* the aqueous equilibrium [CrCl(H2O)5]²⁺ ⇌ [CrCl(OH)(H2O)4]⁺ + H⁺: ωB97M-V/SMD//B3LYP-D4 with no outer waters and a literature proton hydration energy (remark: this method missed its lab check; the method's mean absolute error on like measurements is 4.1 log units) pKa at 25 °C -3.1, standard Gibbs energy of reaction at 25 °C -17.7 kJ/mol
* dissociation of aqueous [Ga(C$_{2}$H$_{6}$O$_{7}$P$_{2}$)(OH)(H$_{2}$O)$_{3}$] into [Ga(C$_{2}$H$_{5}$O$_{7}$P$_{2}$)(OH)(H$_{2}$O)$_{2}$]⁻, H⁺ and H$_{2}$O, ligand, in any protonation state: 1-hydroxyethane-1,1-diphosphonate: r²SCAN-D4/SMD//B3LYP-D4 with no outer waters and a literature proton hydration energy (remark: the same calculation in ωB97M-V/SMD missed its lab check; the method's mean absolute error on like measurements is 4.0 log units) pKa at 25 °C 2.6
* aqueous acid–base equilibrium [In(C$_{2}$H$_{6}$O$_{7}$P$_{2}$)(OH)(H$_{2}$O)$_{3}$] ⇌ H⁺ + [In(C$_{2}$H$_{5}$O$_{7}$P$_{2}$)(OH)(H$_{2}$O)$_{3}$]⁻, ligand, in any protonation state: 1-hydroxyethane-1,1-diphosphonate: r²SCAN-D4/SMD//B3LYP-D4 with 12 explicit outer waters (remark: the same calculation in ωB97M-V/SMD missed its lab check; the method's mean absolute error on like measurements is 2.6 log units) pKa at 25 °C 1.7
* the aqueous equilibrium H2CO3 ⇌ HCO3⁻ + H⁺, ligand, in any protonation state: carbonate: PBE0-D3(BJ)/SMD//B3LYP-D4 with 12 explicit outer waters (remark: the method's mean absolute error on like measurements is 1.6 log units) pKa at 25 °C 3.0